Simulation summary

Task: estimate the scalar-relativistic ωB97M-V result for the isolated neutral Ba–Ba diatomic system (lowest unrestricted SCF solution located) (remark: unlike r2SCAN's).
Answer: number of unpaired electrons (nα − nβ) at r = 0.35 Å 2, number of unpaired electrons (nα − nβ) at r = 0.4 Å 0.00, number of unpaired electrons (nα − nβ) at r = 0.45 Å 0.00, number of unpaired electrons (nα − nβ) at r = 0.7 Å 2, number of unpaired electrons (nα − nβ) at r = 0.9 Å 0.00 and number of unpaired electrons (nα − nβ) at r = 1 Å 0.00

Q: What does HSE06 on r²SCAN geometries give for an O atom (bonded to 4 Ga; to 2 Ga without the defect; 3.82 Å from the defect) at an O vacancy holding two H (charge 0; as two H on metals; the missing O was bonded to 3 Ga; nearest metals Ga at 1.6 Å, Ga at 2.2 Å, Ga at 3.1 Å, Zn at 3.2 Å and Ga at 3.3 Å) in amorphous Ga-Zn oxide (Ga:Zn = 2:1) (remark: such values missed their lab check; a learned potential made the glass)?
A: The NQCC C_Q for ¹⁷O is 3.60 MHz.

Task: estimate the r2SCAN result for O_i diffusion in Zr (P63/mmc, #194) (at the highest-energy saddle point for 3D diffusion, O coordinated by 3 Zr).
Answer: shortest O-Zr interatomic distance 2.04 Å, distance between the O atom and the closest Zr site of the perfect lattice 1.86 Å and jump length λ of the oxygen atom 2.26 Å

Task: estimate the transition-state theory on r²SCAN+rVV10 result for the reaction pyridine → C5H4N* + H* (by C-H scission) on model Ru native oxide: disordered RuO2 overlayer on Ru(0001), 3.8 OH per nm² (1.57 nm² supercell, gas pressure 10 Pa) (remark: this method missed its lab check on sticking probabilities; includes a rearrangement of the surface; one patch of a glass that a learned potential made; with estimated vibrations).
Answer: lg(A/s⁻¹) for the forward reaction of the adsorbed reactant, T = 250 °C 12.4 and lg(k/s⁻¹) for the reaction starting from the adsorbed state, 250 °C -2.1

Q: What does RPBE//rev-vdW-DF2 give for the reaction CH3CH2CH3* → CH3CHCH3* + H* on Ni/Si-terminated NiSi(111)?
A: The apparent activation energy relative to the gas-phase reactant is 1.54 eV.

Q: What does r2SCAN give for an O atom (bonded to 2 In and 2 Ga; 2.41 Å from the defect) at an O vacancy (charge 0; the missing O was bonded to 1 In and 3 Ga; nearest metals Ga at 1.3 Å, In at 2.2 Å, Ga at 2.4 Å, Ga at 3.0 Å and In at 3.5 Å) in amorphous In-Ga oxide (In:Ga = 1:5) (remark: such values missed their lab check; a learned potential made the glass)?
A: The NQCC C_Q for ¹⁷O is -2.22 MHz and the electric field gradient asymmetry parameter is 0.48.

Task: estimate the r²SCAN+rVV10 result for a free-standing (110) slab of monoclinic (P21/c) HfO2 with 8 cation layers (3 H2O(ads) per side per cell, cell area 38 Å²) (remark: not checked against measurements).
Answer: surface stress f along the 5.25 Å cell axis (f > 0 for tension) 0.72 N/m, surface stress ⊥ 5.25 Å cell edge (+ tensile, − compressive) 0.17 N/m and magnitude of the surface shear stress along the 5.25 Å cell edge 0.44 N/m

Task: estimate the HISS result for an O vacancy near the interface of a-HfO2 on ML WSe2 (at a depth of 3.5 Å in amorphous HfO2 from interface 2, 4-fold coordinated by Hf) (remark: one site in one model; one charge is only metastable; a lower structure may be missing; the same calculation in HSE06 missed its lab check).
Answer: (+2/0) charge transition level above the VBM of monolayer WSe2 2.19 eV

Task: estimate the r²SCAN+rVV10 result for the 180° domain wall on (10-10) in R3c LiNbO3 (the X wall) (remark: not checked against measurements).
Answer: theoretical VBM–CBM gap (of a single domain, on the supercell's k-mesh) 4.02 eV, theoretical VBM–CBM gap (with the walls, on the supercell's k-mesh) 3.19 eV, E_VBM − E_VBM(single domain) 0.19 eV and CBM relative to the single-domain CBM -0.63 eV

Task: estimate the ωB97X-D3(BJ) result for gaseous HfCp2Me2⁺ (doublet, cation of: bis(cyclopentadienyl)dimethylhafnium).
Answer: highest Hirshfeld spin population on one cyclopentadienyl ligand 0.03, lowest integrated Hirshfeld spin density on a single CH3 ligand 0.00 and highest Hirshfeld spin population among the methyl ligands 0.81

Task: estimate the ωB97M-V/SMD//B3LYP-D4 result for Si(OSiH3)2F-OSiH3 + NH4⁺/F⁻ (aqueous Si–O cleavage, SiO2 cluster model) (associative reaction path, 1 M etchant as a preformed complex, 3 added explicit waters) (remark: this method missed its lab check).
Answer: ΔG‡ component at 25 °C from the electronic energy in vacuum 11.9 kJ mol⁻¹, ΔΔG‡_solv (continuum model, 25 °C) -20.1 kJ mol⁻¹, zero-point correction to the Gibbs free energy barrier at 25 °C 6.0 kJ mol⁻¹, finite-temperature enthalpy correction to the Gibbs free energy barrier (without ZPVE) at 25 °C -10.5 kJ mol⁻¹ and entropic contribution (−TΔS‡) to the Gibbs free energy of activation at 25 °C 83.4 kJ mol⁻¹

Task: estimate the RPBE on rescaled r²SCAN geometries result for a free-standing 1.82 nm thick (110) film of NiAl (Pm-3m, #221) (slab of 9 atomic layers, ordered O adlayer (8.6 atoms/nm²) on the top surface).
Answer: DOS at EF per conductor atom 0.464 states/(eV atom)